DFT (r2SCAN) predicts that an O atom (bonded to 3 In and 1 Zn; 2.93 Å from the defect) at an O vacancy holding one H (charge +1; as H on metal; the missing O was bonded to 2 In and 1 Ga; nearest metals Ga at 1.8 Å, In at 2.3 Å, In at 2.7 Å, Zn at 3.2 Å and In at 3.5 Å) in amorphous InGaZnO4 of low density (4.75 g/cm³) (remark: not checked against measurements; a learned potential made the glass; without the cell's charged background, about 0.2 eV higher per unit of positive charge; with the core hole its sign may differ) has an initial-state O 1s binding-energy shift (relative to its element's mean in the defect-free film) of 0.32 eV and an initial-state O 1s binding-energy shift (relative to the same atom without the defect) of 0.27 eV.